Relaxed structures from a DFT study of these cases:
- a 2-atom Re cluster on Si(100)-(2×1), with one H on each dimer atom
- a single Re adatom on Si(100)-(2×1), with one H on each dimer atom
- a 3-atom Re cluster on Si(100)-(2×1), with one H on each dimer atom

They can include metastable forms and reference structures, such as a clean host or a free molecule. Learned potentials proposed many of the starting structures, and made any amorphous part.

A slab (H24Re3Si56, net moment 1 μB), relaxed in r2SCAN+rVV10 with the first 32 atoms held:
83
Lattice="10.8715 0 0 0 10.8715 0 0 0 28.8" pbc="T T F"
H 0.804 0.807 2.006
H 6.238 0.805 2
H 1.911 1.913 2.006
H 7.349 1.916 2
H 3.522 3.525 2.006
H 8.956 3.523 2
H 4.629 4.631 2.006
H 10.066 4.633 2
H 0.802 6.241 2
H 6.24 6.243 2.006
H 7.347 7.349 2.006
H 1.913 7.351 2
H 3.52 8.959 2
H 8.958 8.961 2.006
H 4.631 10.069 2
H 10.064 10.067 2.006
Si -0.001 0.001 2.928
Si 5.434 0.001 2.928
Si 2.716 2.719 2.928
Si 8.152 2.719 2.928
Si -0.001 5.437 2.928
Si 5.434 5.437 2.928
Si 2.716 8.155 2.928
Si 8.152 8.155 2.928
Si 4.076 1.36 4.287
Si 9.511 1.36 4.287
Si 1.358 4.078 4.287
Si 6.793 4.078 4.287
Si 4.076 6.796 4.287
Si 9.511 6.796 4.287
Si 1.358 9.514 4.287
Si 6.793 9.514 4.287
Si 8.148 0.021 5.639
Si 5.422 2.746 5.624
Si 10.835 2.749 5.642
Si 8.184 5.397 5.644
Si 5.423 8.136 5.647
Si 2.713 10.858 5.645
Si 2.688 5.485 5.662
Si 0.036 8.136 5.664
Si 1.277 1.32 6.915
Si 4.031 4.08 6.943
Si 6.765 6.713 6.925
Si 9.497 9.484 6.94
Si 6.906 1.536 6.984
Si 4.059 9.481 7.012
Si 9.575 4.134 7.107
Si 1.419 6.863 7.147
Si 5.66 10.805 8.014
Si 2.572 2.745 8.195
Si 8.22 7.986 8.202
Si 5.405 5.39 8.299
Si 10.825 10.842 8.295
Si 8.217 2.783 8.498
Si 0.059 5.484 8.553
Si 2.757 8.169 8.718
Si 6.797 9.311 9.408
Si 3.873 1.371 9.474
Re 4.343 9.925 9.731
Si 9.484 1.24 9.762
Si 1.391 3.955 9.807
Si 6.73 4.104 9.764
Si 9.451 6.844 9.816
Si 1.223 9.601 9.836
Si 4.147 6.615 9.866
Si 5.022 2.961 10.901
Si 0.38 2.196 11.016
Si 3.282 4.699 11.016
Si 7.638 5.907 11.006
Si 5.951 7.64 10.988
Si 10.21 8.741 11.025
Si 8.395 10.38 10.955
Si 2.131 0.526 11.06
Re 6.114 9.976 11.75
Re 4.396 0.802 11.85
H 10.846 2.64 12.383
H 2.949 5.012 12.437
H 8.03 5.52 12.394
H 10.548 8.379 12.434
H 7.327 9.26 12.717
H 5.879 0.52 12.907
H 5.516 9.107 13.015
H 3.597 0.481 13.281

A slab (H24Re3Si56, net moment 1 μB), relaxed in r2SCAN+rVV10 with the first 32 atoms held:
83
Lattice="10.8715 0 0 0 10.8715 0 0 0 28.8" pbc="T T F"
H 0.804 0.807 2.006
H 6.238 0.805 2
H 1.911 1.913 2.006
H 7.349 1.916 2
H 3.522 3.525 2.006
H 8.956 3.523 2
H 4.629 4.631 2.006
H 10.066 4.633 2
H 0.802 6.241 2
H 6.24 6.243 2.006
H 7.347 7.349 2.006
H 1.913 7.351 2
H 3.52 8.959 2
H 8.958 8.961 2.006
H 4.631 10.069 2
H 10.064 10.067 2.006
Si -0.001 0.001 2.928
Si 5.434 0.001 2.928
Si 2.716 2.719 2.928
Si 8.152 2.719 2.928
Si -0.001 5.437 2.928
Si 5.434 5.437 2.928
Si 2.716 8.155 2.928
Si 8.152 8.155 2.928
Si 4.076 1.36 4.287
Si 9.511 1.36 4.287
Si 1.358 4.078 4.287
Si 6.793 4.078 4.287
Si 4.076 6.796 4.287
Si 9.511 6.796 4.287
Si 1.358 9.514 4.287
Si 6.793 9.514 4.287
Si 2.73 0.003 5.643
Si 10.846 2.753 5.648
Si 8.201 5.398 5.639
Si 5.46 8.157 5.634
Si 10.836 8.165 5.615
Si 8.105 0.033 5.658
Si 5.441 2.698 5.658
Si 2.694 5.444 5.655
Si 1.384 1.416 6.932
Si 6.874 6.809 6.916
Si 9.492 9.538 6.941
Si 4.095 4.081 6.973
Si 1.174 6.707 6.993
Si 4.126 9.53 6.991
Si 6.748 1.344 7.122
Si 9.482 4.039 7.115
Si 2.796 7.944 8.008
Si 10.845 0.082 8.206
Si 5.609 5.374 8.214
Si 2.733 2.729 8.324
Si 8.18 8.169 8.293
Si 8.138 2.674 8.534
Si 10.819 5.4 8.532
Si 5.404 0.007 8.602
Si 4.17 6.72 9.389
Si 1.442 9.799 9.536
Re 3.765 9.245 9.704
Si 9.604 1.284 9.785
Si 1.457 4.068 9.797
Si 6.774 4.145 9.808
Si 9.507 6.922 9.801
Si 6.864 9.416 9.79
Si 3.947 1.428 9.874
Si 0.493 2.284 11.013
Si 4.9 3.307 10.995
Si 3.227 5.096 10.996
Si 7.7 5.975 10.997
Si 5.893 7.606 11.002
Si 10.524 8.691 11.004
Si 8.718 10.323 10.991
Si 2.183 0.575 11.243
Re 3.62 7.37 11.709
Re 1.88 9.091 11.793
H 0.014 2.705 12.363
H 5.272 3.005 12.408
H 8.032 5.608 12.404
H 1.895 7.346 12.388
H 8.379 10.71 12.392
H 3.49 8.849 12.755
H 4.353 6.676 13.058
H 1.37 9.724 13.261

A slab (H24Re3Si56, net moment 1 μB), relaxed in r2SCAN+rVV10 with the first 32 atoms held:
83
Lattice="10.8715 0 0 0 10.8715 0 0 0 28.8" pbc="T T F"
H 0.804 0.807 2.006
H 6.238 0.805 2
H 1.911 1.913 2.006
H 7.349 1.916 2
H 3.522 3.525 2.006
H 8.956 3.523 2
H 4.629 4.631 2.006
H 10.066 4.633 2
H 0.802 6.241 2
H 6.24 6.243 2.006
H 7.347 7.349 2.006
H 1.913 7.351 2
H 3.52 8.959 2
H 8.958 8.961 2.006
H 4.631 10.069 2
H 10.064 10.067 2.006
Si -0.001 0.001 2.928
Si 5.434 0.001 2.928
Si 2.716 2.719 2.928
Si 8.152 2.719 2.928
Si -0.001 5.437 2.928
Si 5.434 5.437 2.928
Si 2.716 8.155 2.928
Si 8.152 8.155 2.928
Si 4.076 1.36 4.287
Si 9.511 1.36 4.287
Si 1.358 4.078 4.287
Si 6.793 4.078 4.287
Si 4.076 6.796 4.287
Si 9.511 6.796 4.287
Si 1.358 9.514 4.287
Si 6.793 9.514 4.287
Si 8.147 0.022 5.639
Si 5.424 2.744 5.622
Si 10.834 2.75 5.641
Si 8.186 5.394 5.641
Si 5.424 8.136 5.645
Si 2.714 10.858 5.644
Si 2.69 5.484 5.659
Si 0.034 8.139 5.661
Si 1.28 1.323 6.918
Si 4.033 4.077 6.944
Si 6.765 6.711 6.925
Si 9.497 9.486 6.944
Si 6.91 1.542 6.987
Si 4.074 9.492 7.014
Si 9.58 4.139 7.11
Si 1.421 6.867 7.141
Si 5.657 10.821 8.026
Si 2.576 2.747 8.197
Si 8.215 7.986 8.201
Si 5.407 5.388 8.298
Si 10.826 10.845 8.294
Si 8.22 2.792 8.5
Si 0.068 5.491 8.552
Si 2.751 8.167 8.706
Si 6.789 9.309 9.407
Si 3.869 1.376 9.49
Re 4.33 9.931 9.734
Si 9.489 1.249 9.765
Si 1.397 3.96 9.805
Si 6.734 4.114 9.774
Si 9.452 6.854 9.816
Si 1.223 9.613 9.843
Si 4.147 6.609 9.863
Si 5.026 2.971 10.912
Si 8.393 10.385 10.948
Si 0.384 2.196 11.007
Si 3.287 4.703 11.016
Si 7.634 5.923 11.001
Si 5.938 7.646 10.978
Si 10.212 8.752 11.021
Si 2.137 0.528 11.079
Re 6.117 9.987 11.739
Re 4.403 0.815 11.854
H 10.863 2.643 12.377
H 2.947 5.017 12.434
H 8.028 5.548 12.391
H 10.529 8.385 12.434
H 7.337 9.268 12.697
H 5.916 0.552 12.874
H 5.535 9.101 13.002
H 3.626 0.523 13.303

A slab (H24Re3Si56, net moment 1 μB), relaxed in r2SCAN+rVV10 with the first 32 atoms held:
83
Lattice="10.8715 0 0 0 10.8715 0 0 0 28.8" pbc="T T F"
H 0.804 0.807 2.006
H 6.238 0.805 2
H 1.911 1.913 2.006
H 7.349 1.916 2
H 3.522 3.525 2.006
H 8.956 3.523 2
H 4.629 4.631 2.006
H 10.066 4.633 2
H 0.802 6.241 2
H 6.24 6.243 2.006
H 7.347 7.349 2.006
H 1.913 7.351 2
H 3.52 8.959 2
H 8.958 8.961 2.006
H 4.631 10.069 2
H 10.064 10.067 2.006
Si -0.001 0.001 2.928
Si 5.434 0.001 2.928
Si 2.716 2.719 2.928
Si 8.152 2.719 2.928
Si -0.001 5.437 2.928
Si 5.434 5.437 2.928
Si 2.716 8.155 2.928
Si 8.152 8.155 2.928
Si 4.076 1.36 4.287
Si 9.511 1.36 4.287
Si 1.358 4.078 4.287
Si 6.793 4.078 4.287
Si 4.076 6.796 4.287
Si 9.511 6.796 4.287
Si 1.358 9.514 4.287
Si 6.793 9.514 4.287
Si 2.695 0.044 5.635
Si 8.129 0.034 5.631
Si 2.728 5.41 5.649
Si 0.029 8.122 5.633
Si 5.397 8.188 5.597
Si 5.476 2.67 5.676
Si 10.827 2.755 5.657
Si 8.195 5.39 5.679
Si 6.686 6.725 6.852
Si 9.504 9.515 6.881
Si 1.315 1.395 6.962
Si 4.021 3.983 6.961
Si 1.523 6.894 7.007
Si 4.179 9.676 6.972
Si 6.846 1.345 7.133
Si 9.531 4.035 7.206
Si 8.006 8.169 8.054
Si 10.83 10.862 8.237
Si 5.362 5.391 8.252
Si 2.973 8.254 8.296
Si 2.707 2.616 8.373
Si 5.534 10.815 8.536
Si 8.145 2.661 8.626
Si 0.134 4.93 8.889
Si 9.532 6.926 9.21
Re 0.996 7.18 9.411
Re 2.547 4.72 9.588
Si 1.347 9.564 9.586
Si 4.013 6.694 9.718
Si 4.031 1.291 9.752
Si 6.546 4.048 9.768
Si 6.875 9.26 9.772
Si 9.572 1.097 9.853
Si 4.392 3.42 10.691
Si 7.61 5.789 10.9
Si 2.321 0.249 11.004
Si 0.775 3.895 10.988
Si 5.868 7.482 10.972
Si 8.763 10.02 10.964
Re 9.979 5.726 11.141
Si 10.442 8.224 11.288
Si 0.426 1.652 11.413
Si 1.625 6.042 11.447
H 9.24 4.293 11.653
H 4.567 3.36 12.18
H 2.797 10.53 12.29
H 5.588 7.933 12.368
H 8.362 10.396 12.355
H 0.297 8.762 12.486
H 2.272 6.555 12.682
H 10.779 1.414 12.792

A slab (H24Re3Si56, net moment 1 μB), relaxed in PBEsol with the first 32 atoms held:
83
Lattice="10.8715 0 0 0 10.8715 0 0 0 28.8" pbc="T T F"
H 0.804 0.807 2.006
H 6.238 0.805 2
H 1.911 1.913 2.006
H 7.349 1.916 2
H 3.522 3.525 2.006
H 8.956 3.523 2
H 4.629 4.631 2.006
H 10.066 4.633 2
H 0.802 6.241 2
H 6.24 6.243 2.006
H 7.347 7.349 2.006
H 1.913 7.351 2
H 3.52 8.959 2
H 8.958 8.961 2.006
H 4.631 10.069 2
H 10.064 10.067 2.006
Si -0.001 0.001 2.928
Si 5.434 0.001 2.928
Si 2.716 2.719 2.928
Si 8.152 2.719 2.928
Si -0.001 5.437 2.928
Si 5.434 5.437 2.928
Si 2.716 8.155 2.928
Si 8.152 8.155 2.928
Si 4.076 1.36 4.287
Si 9.511 1.36 4.287
Si 1.358 4.078 4.287
Si 6.793 4.078 4.287
Si 4.076 6.796 4.287
Si 9.511 6.796 4.287
Si 1.358 9.514 4.287
Si 6.793 9.514 4.287
Si 2.691 0.049 5.629
Si 8.129 0.033 5.628
Si 10.82 2.763 5.649
Si 2.737 5.402 5.64
Si 0.037 8.115 5.631
Si 5.395 8.19 5.594
Si 5.478 2.67 5.681
Si 8.189 5.392 5.676
Si 1.302 1.393 6.949
Si 6.654 6.701 6.853
Si 9.502 9.501 6.871
Si 3.998 3.964 6.965
Si 1.542 6.884 6.993
Si 4.193 9.695 6.957
Si 6.857 1.349 7.13
Si 9.533 4.048 7.198
Si 7.989 8.156 8.03
Si 10.823 10.856 8.222
Si 5.325 5.372 8.271
Si 2.997 8.264 8.28
Si 2.689 2.598 8.367
Si 5.553 10.814 8.533
Si 8.159 2.667 8.617
Si 0.169 4.928 8.851
Si 9.55 6.919 9.162
Re 1.027 7.178 9.376
Re 2.581 4.726 9.543
Si 1.353 9.567 9.56
Si 4.046 1.295 9.74
Si 4.005 6.714 9.737
Si 9.578 1.098 9.836
Si 6.558 4.039 9.755
Si 6.894 9.251 9.768
Si 4.384 3.439 10.669
Si 7.651 5.786 10.848
Si 0.814 3.879 10.946
Si 8.809 9.996 10.929
Si 2.333 0.246 10.982
Si 5.901 7.463 10.956
Re 10.019 5.711 11.092
Si 10.489 8.208 11.239
Si 0.442 1.641 11.381
Si 1.661 6.05 11.405
H 9.29 4.267 11.6
H 4.567 3.38 12.168
H 8.42 10.356 12.342
H 2.799 10.519 12.281
H 5.64 7.904 12.372
H 0.341 8.742 12.458
H 2.295 6.569 12.659
H 10.792 1.423 12.776

A slab (H24Re3Si56, net moment 1 μB), relaxed in rev-vdW-DF2 with the first 32 atoms held:
83
Lattice="10.8715 0 0 0 10.8715 0 0 0 28.8" pbc="T T F"
H 0.804 0.807 2.006
H 6.238 0.805 2
H 1.911 1.913 2.006
H 7.349 1.916 2
H 3.522 3.525 2.006
H 8.956 3.523 2
H 4.629 4.631 2.006
H 10.066 4.633 2
H 0.802 6.241 2
H 6.24 6.243 2.006
H 7.347 7.349 2.006
H 1.913 7.351 2
H 3.52 8.959 2
H 8.958 8.961 2.006
H 4.631 10.069 2
H 10.064 10.067 2.006
Si -0.001 0.001 2.928
Si 5.434 0.001 2.928
Si 2.716 2.719 2.928
Si 8.152 2.719 2.928
Si -0.001 5.437 2.928
Si 5.434 5.437 2.928
Si 2.716 8.155 2.928
Si 8.152 8.155 2.928
Si 4.076 1.36 4.287
Si 9.511 1.36 4.287
Si 1.358 4.078 4.287
Si 6.793 4.078 4.287
Si 4.076 6.796 4.287
Si 9.511 6.796 4.287
Si 1.358 9.514 4.287
Si 6.793 9.514 4.287
Si 2.691 0.046 5.643
Si 8.131 0.032 5.644
Si 0.032 8.12 5.646
Si 5.396 8.189 5.604
Si 5.473 2.671 5.691
Si 10.825 2.759 5.667
Si 2.729 5.407 5.66
Si 8.195 5.391 5.686
Si 6.678 6.718 6.865
Si 9.504 9.508 6.906
Si 1.31 1.393 6.981
Si 4.011 3.978 6.989
Si 1.518 6.88 7.031
Si 4.18 9.68 6.983
Si 6.851 1.348 7.154
Si 9.53 4.041 7.227
Si 8 8.158 8.078
Si 5.363 5.382 8.28
Si 2.985 8.25 8.326
Si 10.831 10.858 8.269
Si 2.699 2.605 8.408
Si 5.538 10.813 8.562
Si 8.153 2.664 8.659
Si 0.153 4.895 8.923
Si 9.52 6.875 9.222
Re 0.99 7.173 9.442
Re 2.561 4.712 9.64
Si 1.359 9.563 9.619
Si 4.041 1.292 9.798
Si 6.556 4.05 9.807
Si 4.024 6.689 9.756
Si 6.877 9.255 9.808
Si 9.582 1.097 9.897
Si 4.4 3.426 10.755
Si 7.604 5.797 10.961
Si 5.862 7.489 11.027
Si 8.764 10.016 11.011
Si 2.339 0.231 11.059
Si 0.799 3.877 11.058
Re 9.983 5.705 11.193
Si 10.434 8.213 11.335
Si 0.438 1.63 11.481
Si 1.632 6.057 11.499
H 9.263 4.264 11.748
H 4.594 3.353 12.252
H 2.826 10.484 12.339
H 5.563 7.958 12.424
H 8.345 10.397 12.406
H 0.313 8.748 12.533
H 2.273 6.59 12.742
H 10.772 1.384 12.863
